First-principles data

Formula	Space group	Case	Method	Remark	Result
ordered Hf0.5Ti0.5Ru	No. 225	under biaxial strain of -1.2% in the (001) plane	HSE	-	density of states within about 0.2 eV of the Fermi energy 0.163 states/eV per atom; average band velocity magnitude at EF 5.112 10⁵ m/s; strain energy 6.855 meV atom⁻¹; mean biaxial stress (tension positive) -6.186 GPa
TiMoZnAl	No. 47	-	GGA-PBEsol	-	density of states within about 0.2 eV of the Fermi energy 0.513 states/eV per atom; average band velocity magnitude at EF 4.190 10⁵ m/s; GH 80.24 GPa; Young's modulus E in the Hill approximation 205.7 GPa; orientationally averaged unscreened plasma frequency 4.646 eV; direction-averaged ρλ 11.67 10⁻¹⁶ Ω m²
Sr2YScNi4Zn2	No. 21	-	LDA	-	density of states within about 0.2 eV of the Fermi energy 0.634 states/eV per atom
ordered TiS0.5Se0.5Te	No. 156	-	BEEF-vdW	-	density of states within about 0.2 eV of the Fermi energy 0.485 states/eV per atom
Pt2AuCu	No. 123	-	r2SCAN+SOC	-	density of states within about 0.2 eV of the Fermi energy 0.848 states/eV per atom
ScCo3B2	P6/mmm	+3% uniaxial strain along [11-20]	r²SCAN	-	density of states within about 0.2 eV of the Fermi energy 0.513 states/eV per atom; strain energy 7.915 meV atom⁻¹; longitudinal stress in uniaxial tension (+) or compression (−) 8.364 GPa
TiNb2Si6	C222	-	r2SCAN+SOC	-	density of states within about 0.2 eV of the Fermi energy 0.242 states/eV per atom
Pb2CdSnTe4	No. 99	biaxially strained by -2.4% in the (110) plane, cell otherwise fixed	LDA	-	density of states within about 0.2 eV of the Fermi energy 0.136 states/eV per atom
InB3N2Sb2	No. 115	-	MS0	-	density of states within about 0.2 eV of the Fermi energy 0.098 states/eV per atom
Pt7Ni2	No. 162	-	PBEsol+SOC	-	density of states within about 0.2 eV of the Fermi energy 1.653 states/eV per atom; highest spin moment of any atom 0.765 μ_B; largest orbital moment magnitude on any atom 0.123 μ_B
YRu2P2	I4/mmm	-	PBEsol+SOC	-	density of states within about 0.2 eV of the Fermi energy 0.385 states/eV per atom
indium (In)	No. 139	-	r²SCAN	doubtful: the k-mesh, or the interpolation on it, may be too coarse	density of states within about 0.2 eV of the Fermi energy 0.409 states/eV per atom
Hf2VNbN4	No. 156	at the lattice parameters of Hf2TaNbN4	OFR2	-	density of states within about 0.2 eV of the Fermi energy 0.384 states/eV per atom
TaZr2Te6	No. 164	-	optB88-vdW	-	density of states within about 0.2 eV of the Fermi energy 0.478 states/eV per atom
BaYAu2	No. 123	-	MS-B86bl	doubtful	density of states within about 0.2 eV of the Fermi energy 0.765 states/eV per atom
Au6Pd	No. 123	-	HSE	-	density of states within about 0.2 eV of the Fermi energy 0.233 states/eV per atom
TaRuCoCu	F-43m	-	LDA	-	density of states within about 0.2 eV of the Fermi energy 1.230 states/eV per atom; average band velocity magnitude at EF 2.277 10⁵ m/s
Nb5Fe	No. 65	at the lattice parameters of V5Fe	r²SCAN	-	density of states within about 0.2 eV of the Fermi energy 0.553 states/eV per atom
Au2CuAl	No. 123	-	LAK	-	density of states within about 0.2 eV of the Fermi energy 0.264 states/eV per atom; average band velocity magnitude at EF 11.41 10⁵ m/s
MgZrIrCo	F-43m	+3% biaxial strain in the (110) plane	TPSS	-	density of states within about 0.2 eV of the Fermi energy 0.354 states/eV per atom; average band velocity magnitude at EF 3.276 10⁵ m/s
AuSn	No. 63	-	HSE	-	density of states within about 0.2 eV of the Fermi energy 0.400 states/eV per atom; average band velocity magnitude at EF 11.50 10⁵ m/s
MgYAl	No. 194	-	r²SCAN	-	density of states within about 0.2 eV of the Fermi energy 0.661 states/eV per atom
Co2GaGe	No. 225	-	WC	-	density of states within about 0.2 eV of the Fermi energy 0.396 states/eV per atom; average band velocity magnitude at EF 4.708 10⁵ m/s; DOS spin polarization near EF 30.32 %; highest spin moment of any atom 0.648 μ_B
Hf2Zr2C	P-3m1	-	r2SCAN+rVV10	-	density of states within about 0.2 eV of the Fermi energy 0.617 states/eV per atom
ordered Hf0.5Zr0.5WGe	No. 107	at the lattice parameters of HfZrV2Ge2	r2SCAN+SOC	-	density of states within about 0.2 eV of the Fermi energy 0.383 states/eV per atom
TaNiAl	No. 74	at the lattice parameters of TaAgAl	r2SCAN+rVV10	-	density of states within about 0.2 eV of the Fermi energy 1.029 states/eV per atom
yttrium disilicide (YSi2)	No. 191	strained +1.2% in shear between [0001] and [1-100]	TPSS	-	density of states within about 0.2 eV of the Fermi energy 0.570 states/eV per atom; average band velocity magnitude at EF 7.169 10⁵ m/s
CaPd5Si	P4/mmm	-	HSE12s	-	density of states within about 0.2 eV of the Fermi energy 0.204 states/eV per atom
La2RhSe	R-3m	-	r2SCAN+SOC	-	density of states within about 0.2 eV of the Fermi energy 0.611 states/eV per atom; average band velocity magnitude at EF 4.054 10⁵ m/s
ZrPtRuZn	No. 216	-	MS-B86bl	-	density of states within about 0.2 eV of the Fermi energy 0.115 states/eV per atom
TiCoAl	No. 107	-0.5% uniaxial strain parallel to [001]	MS1	-	density of states within about 0.2 eV of the Fermi energy 0.958 states/eV per atom; average band velocity magnitude at EF 2.109 10⁵ m/s; strain energy 0.092 meV atom⁻¹; longitudinal stress in uniaxial tension (+) or compression (−) -0.334 GPa
CuTi2As3	No. 115	-	HSE	-	density of states within about 0.2 eV of the Fermi energy 0.325 states/eV per atom